Within HSE06 hybrid DFT, O vacancy close to the Ge(001)/Al<sub>2</sub>O<sub>3</sub> interface (0.4 Å inside the amorphous Al<sub>2</sub>O<sub>3</sub> layer from interface 1, the top (001) Ge face) (remark: one site in one model; one charge is only metastable; includes a wider rearrangement of the stack; the carrier is trapped on other atoms nearby; its rebonding leaves an atom further out short of a bond; this method missed its lab check) is found to have a (0/-1) charge transition level above the Ge VBM of 1.17 eV and a (0/-2) charge transition level above the Ge VBM of 0.88 eV.
a vacant Ge site near the boundary between GeO<sub>2</sub> and a Ge(001) substrate (5.1 Å into Ge from interface 1, 4-fold Ge-coordinated site) was studied in HSE06 hybrid DFT (remark: one site in one model; one charge is only metastable; a nearby site is lower; a lower state of another sort isn't counted; not converged with the cell's size; this method missed its lab check), where its (-3/-4) charge transition level above the Ge VBM equals 1.00 eV, its E<sub>C</sub> − E<sub>t</sub> (-3/-4, Ge) equals -0.34 eV, its (-3/-4) charge transition level above the VBM of amorphous GeO<sub>2</sub> equals 4.54 eV and its E<sub>C</sub> − E<sub>t</sub> (-3/-4, a-GeO<sub>2</sub>) equals 0.65 eV.